When the (001) surface of Rb3Ge4 (Immm) is calculated with DFT (r2SCAN), the non-dissociative CH4 adsorption energy with the r2SCAN functional is -0.09 eV. We ran the study of a defect (r2SCAN, against HSE06's band edges, with one trapped carrier's self-interaction removed) on Se_i in In6MoO12 (R-3) and found that its ΔHf of the defect at EF = E_VBM + Eg/2 in its most favorable growth limit is 0.82 eV and its interstitial formation energy at mid-gap (elemental reference) is 0.82 eV. When LaAu3Ge2 (C2/m) is calculated with DFT (r2SCAN), the formation energy is -0.53 eV/atom. We ran DFT (LDA) on Y5Se2 (C2/c) and found that its crystallographic density Dx is 5.58 g cm⁻³, its energy relative to the most stable decomposition products is 98 meV atom⁻¹ and its Fermi-level density of states is 1.04 per eV per atom. We ran hybrid DFT (HSE06) on KNd2NbO6 (C2/m) (remark: 4f levels left out) and found that its calculated smallest direct gap is 5.27 eV and its calculated Eg^SOC is 5.14 eV. When LiBiS2 (R-3m) is calculated with hybrid DFT (HSE06), the calculated VBM–CBM gap is 2.02 eV. When the (02-1) LiAg5Cd4 surface (P-1) is calculated with the study of adsorption in HSE06 (starting from r2SCAN's structures), the E_ads of CO (HSE06) is -0.34 eV. When RbEr2Cu3Se5 (Cmcm) is calculated with the study of doping limits (r2SCAN+rVV10, against HSE06's band edges), the CBM energy minus n-type Fermi-level pinning energy is 1.22 eV, the p-type pinning level E_pin − E_VBM is -0.09 eV and the minimum of the electron and hole doping limits is -0.09 eV. We ran r2SCAN+rVV10 on Sc2GeSe4 (Fd-3m) and found that its volume per atom is 25.4 Å³/atom. We ran the study of doping limits (r2SCAN, against HSE06's band edges) on perovskite YGaO3 (Pnma) and found that its p-type pinning level E_pin − E_VBM is 1.15 eV and its CBM energy minus n-type Fermi-level pinning energy is 1.23 eV. When Ag8Cd15Al8SnS32 (I-4) is calculated with r2SCANh, the formation energy is -0.87 eV/atom. When YNiIn (P-62m) is calculated with DFT (r2SCAN), the crystallographic density Dx is 7.26 g cm⁻³, the energy relative to the most stable decomposition products is 3 meV atom⁻¹, the cohesive energy of the solid is 4.27 eV/atom and the Fermi-level density of states is 0.89 per eV per atom. When neutral V_C in UMoC2 (Pnma) is calculated with DFT (r2SCAN), the change in total supercell magnetisation on introducing a vacancy is 1.33 Bohr magnetons. When TiNb2C2 (C2/c) is calculated with DFT (r2SCAN), the elongation of the equilibrium morphology is 1.08, the flatness of the crystal's equilibrium form is 1.05, the dominant facet family's share of the equilibrium crystal shape (ECS) area is 59 %, the surface energy weighted by Wulff facet area fractions is 2.152 J m-2, the 5 nm particle formation energy is -0.456 eV/atom and the degree of sphericity of the equilibrium crystal habit is 0.84. When PdAs2O6 (P-31m) is calculated with DFT (r2SCAN), the magnetic moment is 0.00 Bohr magnetons per atom. We ran DFT (r2SCAN) on Ta2SeS2 (P2_1/m) and found that its magnetic moment is 0.00 Bohr magnetons per atom.